Simulation summary

Formula	Symmetry	Case	Functional	Remark	Result
the reaction CCHCH2CHCCHCO* → CHCCHCH2CHC* + CO* on Pt(111)	-	-	optB88-vdW//rev-vdW-DF2	the same calculation in rev-vdW-DF2 missed its lab check	activation energy from the adsorbed reactant 1.09 eV
amorphous phase of In-Ga-Zn-O with 5:1:6 cation stoichiometry	-	In atom (bonded to 5 O; 3.96 Å from the defect) at interstitial H (charge +1; as a hydroxyl; nearest metals Zn at 2.4 Å, Zn at 2.4 Å, In at 2.6 Å, Ga at 2.7 Å and In at 2.9 Å)	LAK on r2SCAN geometries	such values missed their lab check, which had only other elements; a learned potential made the glass	indium-115 quadrupolar coupling C_Q 135 MHz
gaseous Ga(EtCp)Me	-	name: (ethylcyclopentadienyl)(methyl)gallium	binary-encounter-Bethe (BEB) theory on G0W0 levels//ωB97X-D3(BJ)	not checked against measurements	total electron ionization cross section at 8 eV 0.200 Å²; total electron ionization cross section at 10 eV 1.15 Å²; total electron ionization cross section at 12 eV 2.30 Å²; total electron ionization cross section at 15 eV 5.03 Å²; total electron ionization cross section at 20 eV 10.5 Å²; total electron ionization cross section at 30 eV 18.1 Å²
hydroxylated monoclinic HfO2 (-111) with terminal OH, bridging OH and H2O densities of 2.3, 2.3 and 2.3 nm⁻² respectively	-	reaction O-H* + Hf(NEtMe)4 → O-Hf(NEtMe)3* + HNEtMe (first ligand exchange), 1.31 nm² cell	RPBE//r2SCAN+rVV10	not checked against measurements	reaction energy ΔE at the best site sampled, with reactants and products at infinite separation 0.35 eV; reaction energy from isolated reactants to adsorbed products (before desorption) 1.05 eV
V_O with added F near the a-HfO2/a-SiO2 interface	-	2.0 Å into the amorphous HfO2 from interface 1	HISS	one site in one model; the defect moves or rebonds away from this site; a lower structure may be missing; not checked against measurements	E_b(F) at E_F = E_V of a-HfO2 (vs. free F atom, E_b > 0 means bound) 2.31 eV; dissociation energy for release of a free F atom, E_F at midgap of a-HfO2 5.49 eV
amorphous phase of In-Ga-Zn-O with 10:1:1 cation stoichiometry	-	O atom (bonded to 3 In; 3.09 Å from the defect) at an O vacancy holding one H (charge -1; as H on metal; the missing O was bonded to 3 In and 1 Zn; nearest metals In at 2.1 Å, In at 2.1 Å, Zn at 2.2 Å, In at 2.6 Å and Zn at 3.7 Å)	r²SCAN	not checked against measurements; a learned potential made the glass; it may ionize in a larger cell; metals trap two of the electrons, and in HSE06 such forms are almost never as stable as charge +1; without the cell's charged background, about 0.2 eV higher per unit of positive charge; with the core hole its sign may differ	initial-state O 1s binding energy relative to the average for oxygen in the defect-free film -0.55 eV; O 1s BE shift (initial state only, same atom, defective minus pristine) -0.09 eV
polar orthorhombic (Pca21) HfO2 with Ba on 6.25% of the cation sites and compensating vacancies on 3.12% of the O sites	-	(111) film at -2% biaxial strain, one quasi-random Hf30Ba2O62 cell, uniform polarization reversal with oxygen crossing the cation planes, through Pbcm	GGA-PBEsol	not checked against measurements	energy barrier for polarization reversal 121.1 meV per formula unit; end-point energy difference of the switching path (final minus initial) at fixed dopant arrangement -3.9 meV per formula unit; spontaneous polarisation along c, taken as half the switched charge 59.4 μC/cm²
hexagonal lanthana	P-3m1	Sn_La, charge -2, spin 1/2, about C1 symmetry, nucleus: La with 7 O at 2.34 to 3.04 Å, 3.67 Å from the atom with the most spin	r2SCAN on HSE06 geometries	this charge is never the stable one	N↑ − N↓ in the atom's Voronoi cell 0.048 electrons
reaction Si2Cl6* → 2 SiCl3* on Ni-terminated δ-Ni2Si(100) (axes b < a < c) precovered with 1.9 PF3 per nm²	-	1.05 nm² cell	rev-vdW-DF2	this method missed its lab check on clean surfaces' barriers; close to its periodic image, so may depend on the cell's size; only an estimate, as no saddle converged; the clean surface's value is doubtful	TS energy shift, covered minus clean surface, gas-referenced 0.20 eV
adsorbate-free Ge(100) with buckled Ge-Ge dimers in a p(2×2) arrangement	-	N atom (bonded to 2 C and Hf, and to Ge of the surface; one of 2 alike) of intact adsorbed Hf(NMe2)4, coverage 0.78 per nm²	r2SCAN ΔSCF on r2SCAN+rVV10 geometries	not checked against measurements	N 1s binding energy shift relative to N bonded to 2 C and one Hf in gas-phase TDMAH 0.79 eV; initial-state component of the N 1s XPS chemical shift with respect to N bonded to 2 C and Hf in gaseous tetrakis(dimethylamido)hafnium 2.74 eV; core-hole screening contribution to the N 1s core-level shift with respect to N bound to 2 C and Hf in gas-phase TDMAH -1.95 eV
amorphous InGaO_x (In/Ga = 1/2)	-	In atom (with a share of the trapped electrons; neighbours O at 2.11, 2.13, 2.16 and 2.30 Å; nearest metal In at 2.77 Å; 2.87 Å from the defect) at interstitial H (charge -1; as a hydroxyl; nearest metals Ga at 2.4 Å, Ga at 2.4 Å, Ga at 2.5 Å, Ga at 2.7 Å and In at 2.9 Å)	r²SCAN	such values missed their lab check, which had only other elements; a learned potential made the glass; metals trap two of the electrons, and in HSE06 such forms are almost never as stable as charge +1; includes a lasting rearrangement of the glass; the sign means little, as η is near 1	indium-115 quadrupolar coupling C_Q -198 MHz; electric-field-gradient (EFG) asymmetry η 0.92
pristine (110) face of NiAl	-	ordered monolayer of the sulfonic acid C18H38O3S (R-SO3H → RSO3* + ½ H2, R = octadecyl), 4.33 molecules per nm², 1 per cell	rev-vdW-DF2	this kind of calculation missed its lab check; such tilts were far too large	polar angle of the tail axis measured from the substrate normal 37 deg
reaction Rh(EtCp)(cod)* → Rh(cyclo[C(CHCH3)CHCHCHCH])(cod)* + H* on Rh(211) precovered with 7.3 CO per nm²	-	1.78 nm² cell, cod: 1,5-cyclooctadiene	rev-vdW-DF2	this method missed its lab check on clean surfaces' barriers; the barrier may be too high, as the path starts above the reactants' lowest state	activation energy from the adsorbed reactant 1.21 eV; E_TS − E(gas-phase reactant) -0.85 eV; TS energy shift, covered minus clean surface, gas-referenced 1.89 eV
m-zirconium dioxide	-	Ta_Zr–N_O, charge +1, spin 1/2, on the O site with 3 Zr at a mean 2.09 Å, about C1 symmetry, nucleus: Zr with 6 O at 2.03 to 2.26 Å and 1 N at 2.25 Å, 2.25 Å from the atom with the most spin	PBEsol on HSE06 geometries	hardly checked against measurements for such a metal; this charge is never the stable one; the isotropic part lacks core polarization	axial hyperfine parameter b of ⁹¹Zr (defined by A∥ = a + 2b) 0.37 MHz
bare rutile SnO2(110)	-	etch step CF4(g) → CF3 (on 1 O) + F (on 1 Sn) (CF4 breaking its C-F bond), 1.29 nm² cell	r2SCAN+rVV10	sensitive to the slab's thickness	highest occupied level of the slab relative to the vacuum level before reaction -7.83 eV; E_LUMO − E_vac of the slab before reaction -6.43 eV; Δμ_z per cell (TS − initial surface, z pointing out of the surface) 0.90 e Å
HCOOH adsorbed on Ir(211) precovered with 1.6 acac per nm²	-	1.82 nm² cell, acac: acetylacetonate	RPBE//rev-vdW-DF2	the same calculation in rev-vdW-DF2 missed its lab check on clean surfaces; the layer rearranges into a lower form than its reference; the search may have missed a lower arrangement of the layer; the clean surface's cell may differ in width	adsorption energy difference from the bare surface (positive if weaker) 0.20 eV
reaction iPr-amd* → CH3CH(CH3)NC(CH3)N* + CH3CHCH3* on Al/Cu-terminated θ-CuAl2(101)	-	iPr-amd: N,N'-diisopropylacetamidinate	harmonic transition-state theory on rev-vdW-DF2	this method missed its lab check on barriers	log10 k_fwd (s⁻¹) at 200 °C -2.8; log10 k_fwd (s⁻¹) at 300 °C 0.2; log10 k_fwd (s⁻¹) at 400 °C 2.2; log10 of the reverse rate constant in s⁻¹ at 300 °C, per site at unit coverages -5.2
cubic ZnS (F-43m) with Al/(Al+Zn) = 3.12% (8.0×10²⁰ cm⁻³)	-	periodic array of neutral dopants, at the undoped r2SCAN lattice, no spin-orbit coupling	r²SCAN	the same calculation in HSE06 missed its lab check; the sampled k-points may miss some valleys	optical band gap widening (undoped host, same electron concentration, jellium background) 1.101 eV; optical effective mass for the same electron doping modelled by a uniform neutralising background instead of dopants 0.454 mₑ; unscreened ħω_p (undoped host, same electron count, jellium background) 1.56 eV
the aqueous reaction SiF3(Si(GeH3)3) + H2O2 → SiF3(OSi(GeH3)3) + H2O	-	undissociated molecules at 1 mol/L in pure water, no explicit solvent	ωB97M-V/C-PCM//B3LYP-D4	checked against only a few measurements	reaction Gibbs energy Δ_rG at 25 °C -504.1 kJ/mol
GaSb	F-43m	under a constant hydrostatic pressure of 8 GPa, in tension along [111], other stresses relaxed, stress and strain counted from the hydrostatic state	r²SCAN	-	true axial stress σ_t under 15% tensile strain 15.8 GPa; true axial stress σ_t under 17.5% tensile strain 16.9 GPa; true axial stress σ_t under 20% tensile strain 17.3 GPa; true axial stress σ_t under 22.5% tensile strain 17.3 GPa; true axial stress σ_t under 25% tensile strain 16.7 GPa
polar orthorhombic (Pca21) Hf0.5Zr0.5O2 with N on 3.12% of the anion sites and compensating vacancies on 1.56% of the O sites	-	(111) film at -2% biaxial strain, one quasi-random Hf16Zr16O61N2 cell, single domain, axis 1 the long one and 3 along the polarization as counted from fluorite	r²SCAN	not checked against measurements	stiffness coefficient C11 415 GPa; stiffness coefficient C22 413 GPa; stiffness coefficient C33 416 GPa; stiffness coefficient C23 145 GPa; stiffness coefficient C13 134 GPa; stiffness coefficient C12 172 GPa
bare m-WO3(001) surface	-	ordered monolayer of C6H6O (R-OH → RO* + H*, R = phenyl, H* on a surface anion), 1.84 molecules per nm², 1 per cell	optB88-vdW on rev-vdW-DF2 geometries	not checked against measurements; protons moved, so the layer isn't quite the equation's product	reaction energy per molecule relative to the uncoated surface and gas-phase molecules (negative = favorable) -1.36 eV
bare θ-TaN(0001), ending in Ta	-	surface Ta atom (bonded to 3 N, and to 2 F of the adsorbate; 0.1 Å above the adsorbate-free surface's top heavy atom) beside reacted MoF6 (split into F4Mo (on Ta) and 2 × F (on Ta)), coverage 1.12 per nm²	PBEsol ΔSCF on r2SCAN+rVV10 geometries	its lab check passed, but had no case like this; the surface is metastable, as it has a lower form; other products may be lower	Ta 4f7/2 binding energy shift relative to the substrate peak -0.11 eV
organosilicate glass (SiCOH) with 25% of its bridges as Si-CH2-Si (Si32C16O48H32 model)	-	reaction Si-C + HBr → Si-Br + H-C of one molecule with one Si-C bond, at one 1.87 Å bond picked for a low transition state, with the attacked Si bonded to 2 O and 2 C, and the leaving C to 2 H and 2 Si at angles of 109°, 110° and 111° to the bond, before the molecule comes	r2SCAN+rVV10	the glass is a bond-switching model	Bader charge on the attacked Si atom 3.04 e; AIM charge on the departing carbon atom -1.44 e
wurtzite AlN	P63mc	interstitial As, neutral, 1 unpaired electron, 1e20 defects/cm³	r2SCAN + T-matrix and Boltzmann transport	this method missed its lab check; leaves out scattering by the defect's spin or reorientation	avg. phonon-defect relaxation rate 1/τ_def (f = 2 THz) 3.7 ns⁻¹; avg. phonon-defect relaxation rate 1/τ_def (f = 3 THz) 140 ns⁻¹; avg. phonon-defect relaxation rate 1/τ_def (f = 4 THz) 300 ns⁻¹; avg. phonon-defect relaxation rate 1/τ_def (f = 6 THz) 160 ns⁻¹; avg. phonon-defect relaxation rate 1/τ_def (f = 8 THz) 170 ns⁻¹; avg. phonon-defect relaxation rate 1/τ_def (f = 12 THz) 190 ns⁻¹
2H-MoTe2 (P63/mmc) with a substitutional Re_Mo density of 4.1×10²⁰ cm⁻³ (3.12% of the Mo sublattice)	-	bulk layered crystal, periodic array of neutral dopants, at the undoped r2SCAN+rVV10 lattice, site symmetry mm2, no spin-orbit coupling	TASK on r2SCAN+rVV10 geometries	not checked against measurements; another form is close in energy, and other methods may prefer it	energy shift upon doping of the lowest majority-spin level of the split conduction band minimum -0.033 eV; lowest majority-spin CBM sublevel spectral weight 77 %; majority-spin energy shift due to doping of the second-lowest-lying level of the split conduction band bottom 0.048 eV; share of spectral weight in the second-lowest sublevel of the split CBM, majority spin 11 %
the transition state of the gas-phase protolysis WBr5 + HI → WBr4I + HBr	-	doublet path	ωB97X-D3(BJ)	-	W···Br separation in the bond undergoing cleavage 2.65 Å; W-Br Mayer bond order (breaking bond) 0.66; H···I separation in the bond undergoing cleavage 1.84 Å; H-I Mayer bond order (breaking bond) 0.54; distance between the W and I atoms of the bond being made 2.84 Å; Mayer bond order (MBO) of the W–I bond being formed 0.66
antipolar orthorhombic (Pbca) Hf0.5Zr0.5O2 doped with 6.25 cat.% Mg, charge-compensated by oxygen vacancies on 3.12% of the O sites	-	clamped to the polar phase's (001) plane at +2% biaxial strain, in its own lowest orientation, one quasi-random Hf15Zr15Mg2O62 cell	r²SCAN	not checked against measurements	energy above the polar Pca2_1 film -16.0 meV per formula unit
amorphous Ga2O3	-	O atom (bonded to 3 Ga; 2.73 Å from the defect) at an O vacancy (charge 0; the missing O was bonded to 3 Ga; nearest metals Ga at 1.6 Å, Ga at 1.7 Å, Ga at 1.8 Å, Ga at 3.2 Å and Ga at 3.4 Å)	LAK on r2SCAN geometries	such values missed their lab check; a learned potential made the glass	C_Q (e²qQ/h) of ¹⁷O 5.21 MHz
IGZO	P2/m	O_i–O_i, with its cations ordered, net spin 1 μB at charge -1 and 0 μB at charge -2	r²SCAN	one charge is never the lowest (negative U); the pair isn't bound at some charges; such values missed their lab check	0 K emission peak width (FWHM) for capture of a VBM hole by the -2 charge state 0.34 eV
3C polytype of SiC (F-43m) with sulfur substituting for 6.25% of the silicon at a dopant density of 3.0×10²¹ cm⁻³	-	periodic array of neutral dopants, at the undoped r2SCAN lattice, site symmetry 3m, no spin-orbit coupling	r²SCAN	not checked against measurements	calculated bandgap of the undoped material 1.720 eV
bare wurtzite ZnO(10-10)	-	N atom (in C6H14N; bonded to 2 C, and to 2 Zn of the surface) of the adsorbed product of the step SiH3* → SiH2* + H* (earlier: SiH3(NiPr2) dissociates at its bond to NiPr2), coverage 0.75 per nm²	PBEsol ΔSCF on r2SCAN+rVV10 geometries	not checked against measurements; the product may have lower forms	N 1s CLS (reference: N bonded to 2 C and Si in SiH3(NiPr2) gas) -0.96 eV